First-principles data

RPBE//r2SCAN+rVV10 gives N-covered Ni(100) at a coverage of 1.0 N atoms/nm², starting from the clean surface (0.96 nm² surface cell) (remark: its electronic state is in doubt; r2SCAN+rVV10 missed its lab check on level shifts) a work function of 4.83 eV and a change in work function from the unmodified surface of 0.05 eV.